Simulation summary

DFT (r2SCAN) gives ScWRh₆ [P4/mmm, no. 123] an ε2^inter(3 eV) of 29 and an ε2^inter(5 eV) of 8.8.